First-principles data

HISS run on HfZrCuSi4, (001) film, about 7 Å thick (on the ordered crystal's own axes) finished: computed E_gap = 0.00 eV